First-principles data

compound, space group, theory, remark, enthalpy of mixing ΔH_mix from the R3m end members Ga₂InAl₂N₅ and Ga₂YAl₂N₅ [meV atom⁻¹]
Ga₄YInAl₄N₁₀, "Pm, #6", r2SCAN meta-GGA, doubtful: it includes the strain energy of another functional's geometry, -16.52